crystal, space group, theory, calculated band gap Eg [eV]
NaCuNi₂F₇, C2/c, r2SCAN+U+rVV10, 1.83